Simulation summary

| formula | system | method | remark | stable charge with the Fermi level at the VBM of 4H-SiC [e] | stable charge with the Fermi level at the CBM of 4H-SiC [e] |
|---|---|---|---|---|---|
| interstitial carbon close to the interface of nitridated SiO2 on the polar faces of 4H-SiC | 5.9 Å into the 4H-SiC from interface 1, the Si face, (0001), of 4H-SiC against nitrided SiO2, bonded to 1 C + 2 Si at charge +2, bonded to 1 C + 3 Si at charge -2 | HSE06 hybrid DFT | one site in one model; shallow levels aren't counted; its rebonding leaves an atom further out short of a bond | 2 | -2 |